At the MACE-MPA-0 (machine-learned potential) level, MoGaO4 (I41md) shows a stiffness matrix element C44 of 77.68 GPa, a Poisson's ratio (Voigt–Reuss–Hill average) of 0.312, a longitudinal sound speed in the polycrystalline material of 7.109 km/s, a transverse acoustic velocity vT in polycrystalline form of 3.714 km/s and a Debye temperature from elastic constants of 553.9 K.
At the MACE-MPA-0 (machine-learned potential) level, tetragonal Ti2TaMn (P4/mmm, tetragonal) shows a stiffness matrix element C44 of 57.69 GPa, a Poisson's ratio (Voigt–Reuss–Hill average) of 0.408, a longitudinal sound speed in the polycrystalline material of 4.971 km/s, a transverse acoustic velocity vT in polycrystalline form of 1.956 km/s and a Debye temperature from elastic constants of 266.0 K.
According to rVV10, Li2ReBr6 (P-31m) (remark: not the ground state) has a stiffness matrix element C44 of 3.98 GPa, a maximum atom-resolved spin moment of 2.116 μB and a Poisson's ratio (Voigt–Reuss–Hill average) of 0.290.
According to PET-OMAD-S (machine-learned potential), rhombohedral Ir3Zn2 (R-3m, rhombohedral) has a stiffness matrix element C44 of 79.35 GPa, a Poisson's ratio (Voigt–Reuss–Hill average) of 0.308, a longitudinal sound speed in the polycrystalline material of 4.807 km/s, a transverse acoustic velocity vT in polycrystalline form of 2.533 km/s and a Debye temperature from elastic constants of 352.0 K.